{"compound": "LaIrSn", "space_group": "P31m", "system": "In substituting for Sn, 1 in 9", "method": "r2SCAN+SOC", "remark": "doubtful: it includes the strain energy of another functional's geometry", "ΔE_sub [eV]": 0.4}
{"compound": "W2Ir5Pt", "space_group": "Amm2", "system": "Rh substituting for Ir (site 2 of 3), 1 in 20", "method": "OFR2", "remark": "doubtful: it includes the strain energy of another functional's geometry", "ΔE_sub [eV]": 0.0}
{"compound": "VN", "space_group": "I4₁md, No. 109", "system": "nickel incorporated on the vanadium sublattice (Ni_V), 1 in every 18 substituted", "method": "PBEsol", "ΔE_sub [eV]": 4.2}
{"compound": "Cu4In3AlSe8", "space_group": "P1", "system": "Sn substituting for In (site 3 of 3), 1 in 6", "method": "HSE06", "remark": "doubtful", "ΔE_sub [eV]": 1.6}
{"compound": "Sc₄As₃Se", "space_group": "Cmmm, No. 65", "system": "sulfur incorporated on the selenium sublattice (S_Se), 1 in every 4 substituted", "method": "r2SCAN+D3(BJ)-ATM", "ΔE_sub [eV]": -0.5}
{"compound": "stannite HgCu₂GeS₄", "space_group": "I4̄2m, No. 121", "system": "palladium incorporated on the mercury sublattice (Pd_Hg), 1 in every 4 substituted", "method": "r2SCAN+rVV10", "ΔE_sub [eV]": 0.3}
{"compound": "RbNaPb2As2", "space_group": "P3m1", "system": "Sb substituting for Pb (site 2 of 2), 1 in 8", "method": "HSE06", "remark": "doubtful: it includes the strain energy of another functional's geometry", "ΔE_sub [eV]": 0.6}
{"compound": "HfCo₂Si₂", "space_group": "I4/mmm, No. 139", "system": "antimony incorporated on the silicon sublattice (Sb_Si), 1 in every 10 substituted", "method": "r2SCAN+SOC", "remark": "doubtful: it includes the strain energy of another functional's geometry", "ΔE_sub [eV]": 2.5}
{"compound": "Sb2AsS2", "space_group": "C2/m", "system": "Pt substituting for Sb (3-fold site), 1 in 12", "method": "PET-MAD-S 1.6+D3(BJ) (machine-learned potential)", "ΔE_sub [eV]": 0.8}
{"compound": "LaCu10In", "space_group": "Pmmm", "system": "Pt substituting for Cu (site 3 of 5), 1 in 20", "method": "vdW-DF-C09", "remark": "doubtful: it includes the strain energy of another functional's geometry", "ΔE_sub [eV]": -0.8}
{"compound": "NbHf₄C₅", "space_group": "R3̄m, No. 166", "system": "boron incorporated on the carbon sublattice (B_C) (site 3 of 3), 1 in every 20 substituted", "method": "HSE06", "remark": "doubtful: it includes the strain energy of another functional's geometry", "ΔE_sub [eV]": 0.5}
{"compound": "BaB₂PbO₆", "space_group": "R3̄, No. 148", "system": "fluorine incorporated on the oxygen sublattice (F_O), 1 in every 24 substituted", "method": "r2SCAN", "ΔE_sub [eV]": -0.7}
{"compound": "Ge7C", "space_group": "Pm", "system": "P substituting for Ge (site 3 of 7), 1 in 28", "method": "r2SCAN", "ΔE_sub [eV]": 0.0}
{"compound": "CsRb2Ag3Bi2", "space_group": "R-3m", "system": "Zn substituting for Ag, 1 in 12", "method": "r2SCAN+D3(BJ)-ATM", "remark": "doubtful", "ΔE_sub [eV]": 0.8}
{"compound": "Nb₃B₂", "space_group": "P4/mbm, No. 127", "system": "gallium incorporated on the niobium sublattice (Ga_Nb) (12-fold site), 1 in every 18 substituted", "method": "r2SCAN+SOC", "remark": "doubtful: it includes the strain energy of another functional's geometry", "ΔE_sub [eV]": 0.8}
{"compound": "Bi3SbS3Te3", "space_group": "Cm", "system": "As substituting for S (next to 3 Bi), 1 in 9", "method": "rev-vdW-DF2", "remark": "doubtful: it includes the strain energy of another functional's geometry", "ΔE_sub [eV]": 1.2}
{"compound": "ordered WSe₀.₅Te₁.₅", "space_group": "P3̄m1, No. 164", "system": "arsenic incorporated on the selenium sublattice (As_Se), 1 in every 8 substituted", "method": "HSE06", "remark": "doubtful: it includes the strain energy of another functional's geometry", "ΔE_sub [eV]": 1.4}
{"compound": "Sn₂Rh", "space_group": "I4/mcm, No. 140", "system": "iridium incorporated on the rhodium sublattice (Ir_Rh), 1 in every 8 substituted", "method": "PBEsol", "ΔE_sub [eV]": 0.6}
{"compound": "IrLaCaSr₂", "space_group": "P4/mmm, No. 123", "system": "gold incorporated on the iridium sublattice (Au_Ir), 1 in every 6 substituted", "method": "r2SCAN", "ΔE_sub [eV]": -0.5}
{"compound": "Nb₃TiC₂N₂", "space_group": "R3m, No. 160", "system": "oxygen incorporated on the carbon sublattice (O_C) (next to 3 Nb and 3 Ti), 1 in every 8 substituted", "method": "OFR2", "remark": "doubtful: it includes the strain energy of another functional's geometry", "ΔE_sub [eV]": -2.6}
{"compound": "Pd₆Ba₂BAs", "space_group": "R3̄m, No. 166", "system": "phosphorus incorporated on the boron sublattice (P_B), 1 in every 4 substituted", "method": "r2SCAN+D3(BJ)-ATM", "remark": "doubtful: it includes the strain energy of another functional's geometry", "ΔE_sub [eV]": -1.3}
{"compound": "HgCd₅S₃Se₃", "space_group": "Cm, No. 8", "system": "gallium incorporated on the cadmium sublattice (Ga_Cd) (site 1 of 5), 1 in every 15 substituted", "method": "MACE-MPA-0 (machine-learned potential)", "ΔE_sub [eV]": 0.2}
{"compound": "GeSi7", "space_group": "Pmn21", "system": "P substituting for Ge, 1 in 4", "method": "LAK", "remark": "doubtful: it includes the strain energy of another functional's geometry", "ΔE_sub [eV]": 0.5}
{"compound": "ZnLa₂BaS₅", "space_group": "I4/mcm, No. 140", "system": "strontium incorporated on the lanthanum sublattice (Sr_La), 1 in every 8 substituted", "method": "PBEsol", "ΔE_sub [eV]": 1.9}